{"formula": "trigonal HoBaIO6", "sg": "P312", "xc": "DFT-r2SCAN", "volume [Å³/atom]": 16.8}
{"formula": "tetragonal Ba4KAs3O", "sg": "I4/mcm", "xc": "r²SCAN+rVV10 shifted to the HSE06 gap", "static index of refraction (electronic only)": 2.57, "optical dielectric constant": 6.61, "refractive index at 589 nm": 2.95, "long-wavelength birefringence": 0.033, "refractive-index anisotropy at 589 nm": 0.063, "direct absorption onset at α = 1 μm⁻¹ [eV]": 2.10}
{"formula": "TiNbCr4", "sg": "F-43m", "xc": "DFT-r2SCAN", "reflectance at 450 nm [%]": 62, "reflectance at 550 nm [%]": 66, "reflectance at 633 nm [%]": 68, "reflectance at 650 nm [%]": 68}
{"formula": "monoclinic Ir2Sc6O", "sg": "P2_1/c", "xc": "DFT-r2SCAN", "density of electronic states at εF [per eV per atom]": 0.72}
{"formula": "monoclinic CdLiKO2", "sg": "C2/m", "xc": "DFT-r2SCAN", "electron DOS mass mde [mₑ]": 0.42, "Nc at 300 K [cm⁻³]": 6.9e+18, "energy offset of the second conduction band from the first [eV]": 2.11, "valence-band hole effective mass [mₑ]": 2.4, "density of states effective mass of holes [mₑ]": 3.8, "NV (300 K) [cm⁻³]": 1.9e+20}
{"formula": "tetragonal PtIr2Rh9", "sg": "P4/mmm", "xc": "DFT-r2SCAN", "shortest Rh–Ir distance [Å]": 2.66, "dNN(Rh–Rh) [Å]": 2.69, "shortest Rh–Pt distance [Å]": 2.70}
{"formula": "Ti4AuInN2", "sg": "P-6m2", "xc": "DFT-r2SCAN", "calculated band gap with SOC [eV]": 0.00}
{"formula": "trigonal Ti2OF5", "sg": "P3_221", "xc": "r²SCAN+U", "main component Vzz of the EFG tensor at Ti [×10²¹ V/m²]": -6.98, "quadrupole asymmetry parameter for titanium": 0.98, "absolute value of the nuclear quadrupole coupling constant of titanium [MHz]": 41.7, "highest nuclear quadrupole resonance frequency of titanium [MHz]": 8.01, "main component Vzz of the EFG tensor at O [×10²¹ V/m²]": -1.58, "quadrupole asymmetry parameter for oxygen": 0.83}
{"formula": "orthorhombic AlCo3", "sg": "Cmcm", "xc": "DFT-HSE06", "calculated electronic band gap [eV]": 0.00}
{"formula": "Cs3Dy3ZrS8", "sg": "R-3m", "xc": "r²SCAN+rVV10", "remark": "4f levels left out", "calculated minimum vertical gap between the valence and conduction bands [eV]": 2.05}
{"formula": "monoclinic K3HS2O8", "sg": "C2/c", "xc": "DFT-r2SCAN", "mean atoms-in-molecules (AIM) charge on K [e]": 0.90, "mean atoms-in-molecules (AIM) charge on H [e]": 0.64, "mean atoms-in-molecules (AIM) charge on S [e]": 4.05, "mean atoms-in-molecules (AIM) charge on O [e]": -1.43}
{"formula": "CsHgF2", "sg": "P21/c", "xc": "DFT-r2SCAN", "E_hull [meV atom⁻¹]": 36, "atomization energy per atom [eV atom⁻¹]": 2.80, "density [g/cc]": 6.26, "E_form (SOC) [eV atom⁻¹]": -2.070}